Computed values

Within DD-r²SCANH, tetragonal GaAl2PAs2 [#119] (-1% axial strain in the [001] direction) is found to have a calculated band gap Eg of 2.19 eV.
Within HSE06 hybrid DFT, hexagonal KLiS [#187] is found to have a calculated band gap Eg of 3.67 eV.
Within r²SCAN+SOC, tetragonal LaZn3Al [#107] is found to have a calculated band gap Eg of 0.00 eV.
cubic Na3Sb (+0.5% axial strain in the [001] direction) was studied in HSE06 hybrid DFT, where its calculated band gap Eg equals 1.08 eV. In experiments on Na3Sb (hexagonal, Na3As type, P63/mmc), the band gap is 1.1 eV (n-type).
orthorhombic ZrHf3C4 [#47] (in the unit cell of ZrNb3C4) was studied in HSE06 hybrid DFT, where its calculated band gap Eg equals 0.00 eV.
monoclinic Ag2P2O7 [#12] (under +3.38% shear between [001] and [010]) was studied in r²SCAN+D4 (remark: doubtful: the gap is so narrow that the bands may be crossed or inverted), where its calculated band gap Eg equals 0.02 eV.
Within r2SCAN meta-GGA, RbLaPbF6 [P3] (on the lattice of CsLaPbF6) is found to have a calculated band gap Eg of 5.61 eV.
InAl3Sb4 [P-43m] was studied in HSE06 hybrid DFT, where its calculated band gap Eg equals 1.54 eV.
orthorhombic SnS [#36] ((001)-plane biaxial strain: -4.5%, cell clamped out of plane) was studied in rev-vdW-DF2, where its calculated band gap Eg equals 0.30 eV. When unstrained SnS (Pnma) is measured, the band gap is 1.08 eV (300 K, optical absorption).
Within mBJ, rhombohedral Pb3CdS4 [#166] is found to have a calculated band gap Eg of 1.43 eV.
tetragonal LaIr2Al2 [#139] (in the unit cell of LaIr2Ga2) was studied in HSE06 hybrid DFT, where its calculated band gap Eg equals 0.00 eV.
Within rSCAN, monoclinic SrInClBr2 [#11] is found to have a calculated band gap Eg of 3.21 eV.
tetragonal Ni2CuSn [#139] ((001) plane strained biaxially by -2%) was studied in SCAN+rVV10, where its calculated band gap Eg equals 0.00 eV.
Within HSE06 hybrid DFT, trigonal Al4PAs3 [#156] is found to have a calculated band gap Eg of 2.37 eV.
monoclinic NbRh [#10] (under 9 GPa) was studied in HSE06 hybrid DFT, where its calculated band gap Eg equals 0.00 eV. Experiment gives NbRh (phase not stated) at ambient pressure a band gap of 0 eV (a metal, no gap).
Within vdW-DF3-opt2, rhombohedral Au2Ni3Sn2 [#166] is found to have a calculated band gap Eg of 0.00 eV.
Within r²SCAN+D3(BJ), tetragonal Ba2SrCaTe4 [#139] is found to have a calculated band gap Eg of 1.98 eV.
Within r2SCAN meta-GGA, cubic TiRuRhIn [#216] is found to have a calculated band gap Eg of 0.00 eV.
Within PBE0, monoclinic CaV2O6 [#12] is found to have a calculated band gap Eg of 5.20 eV.
Within r²SCAN+SOC, rhombohedral Nb2Cr3Mo [#166] ((0001) plane strained biaxially by -0.5%) is found to have a calculated band gap Eg of 0.00 eV.
Within HSE06 hybrid DFT, B2PSb [R3m] is found to have a calculated band gap Eg of 0.98 eV.
Within DD-PBE0+SOC, MgCaSe2 [R3m] is found to have a calculated band gap Eg of 3.96 eV.
Within HSE12, Ag10SiGe [Imm2] is found to have a calculated band gap Eg of 0.00 eV.
Ta2FeCoCu4 [Cmmm] was studied in HSE06 hybrid DFT, where its calculated band gap Eg equals 0.00 eV.